BeCsBr3(010) surface in Cmc21, 14.2 Å thick layer | r²SCAN (remark: doubtful: the cells may differ in a second way, such as a distortion that only some of them made, so their differences needn't come from the stated change) | distance between the film's outermost nuclei 11.26 Å
CaRhFeP2 in F222 | PBEsol+DMFT | largest lasting moment of a d shell in the paramagnet 0.458 μB | largest instantaneous moment of a d shell 1.756 μB | mass enhancement of the quasiparticles 1.379
InTa3(110) surface in P4/mmm, 7.2 Å thick layer | LDA (remark: doubtful: it includes the strain energy of another functional's geometry) | surface energy 2.25 J/m2
In3GaP3Sb in Amm2 | SevenNet-0 (machine-learned potential) | elastic Debye temperature 234.3 K
InZr6Hf in P-6m2 | LDA | density of states within about 0.4 eV of the Fermi level 1.061 states/eV per atom
Al2CoFe in Pmma | LDA | density of states within about 0.4 eV of the Fermi level 0.790 states/eV per atom | spin polarisation near the Fermi level -34.57 % | largest spin moment on one atom 0.530 μB
chalcopyrite InAgSe2 | SOGGA | bulk modulus 56 GPa; vs observed: bulk modulus = 42 GPa (chalcopyrite)
Ga2Ag2Ca(100) surface in P4/nmm, 4.3 Å thick layer | GGA-PBEsol | calculated band gap 0.00 eV
AlTi2Sr3O9 in P-3m1, point defect V_Ti[0], supercell size: 45 atoms | HSE12s | density of states within about 0.4 eV of the Fermi level 0.458 states/eV per atom
MgZnTe2 in Fdd2 | M05 | calculated band gap 3.76 eV
SbSeO, Te substituting for Sb in a sheet, 1 in 10 | HSE | substitution energy 1.69 eV
Al4FeSc2Ge2(001) surface in I4/mmm, 9.4 Å thick layer | r²SCAN (remark: doubtful) | density of states within about 0.2 eV of the Fermi level 0.233 states/eV per atom